When Zn$_4$Se$_3$S (space group No. 160) is calculated with HSE06, the calculated band gap is 2.5 eV.

We ran HSE06 on SnGeO$_4$ (space group No. 65) and found that its calculated band gap is 3.0 eV.

We ran an optimally tuned hybrid on β-lithium phosphate and found that its calculated band gap is 10.4 eV. As measured, Li3PO4 (γ, Pnma) has a band gap of 8.0 eV (single crystal).

When Zn$_4$TeSe$_3$ (space group No. 215) (start: HSE06) is calculated with G₀W₀@HSE06 with spin-orbit coupling, the calculated band gap is 2.4 eV.

We ran HSE06 on HgGaSbTe (space group R3m) (remark: without spin-orbit coupling) and found that its calculated band gap is 0.2 eV.

We ran B3LYP on copper aluminum ditelluride (space group No. 122) and found that its calculated band gap is 2.3 eV. As measured, CuAlTe2 (I-42d) has a band gap of 2.06 eV (chalcopyrite, 300 K).

When CdAlSbSe (space group R3m) is calculated with HSE06, the calculated band gap is 1.2 eV.

We ran HSE06 on rock salt gallium nitride and found that its calculated band gap is 1.9 eV. Experiment gives GaN (wurtzite, P63mc) a band gap of 3.44 eV (300 K).

We ran DD-RSH-CAM with spin-orbit coupling on TlSbF6 (space group R-3) and found that its calculated band gap is 7.5 eV.

When LaAuO$_3$ (space group No. 57) is calculated with HSE06, the calculated band gap is 3.5 eV.

When α-yttrium disilicate (space group No. 2) is calculated with HSE06, the calculated band gap is 6.5 eV.

When wurtzite-derived Mg$_2$SbN$_3$ is calculated with DD-RSH-CAM with spin-orbit coupling, the calculated band gap is 3.3 eV.

We ran HSE06 on BiInTe (space group No. 55) and found that its calculated band gap is 0.8 eV.

When Mn$_3$PaO$_6$ (space group No. 1) is calculated with HSE06, the calculated band gap is 2.4 eV.

We ran HSE06 on Ba$_3$AlAs$_3$ (space group No. 64) and found that its calculated band gap is 1.3 eV.

We ran HSE06 on tetragonal strontium molybdate and found that its calculated band gap is 5.2 eV.